{"formula": "TiCoNiCu", "sg": "F-43m", "xc": "vdW-DF-C09", "density of states within about 0.4 eV of the Fermi level [states/eV per atom]": 0.615}
{"formula": "tetragonal Y₂HfPt₃Si₄", "sg": "P-4m2", "case": "neutral Pt vacancy (VPt) (8-fold site), 30-atom cell, from the pure elements", "xc": "HSE06", "remark": "doubtful: it includes the strain energy of another functional's geometry", "formation energy [eV]": 3.65}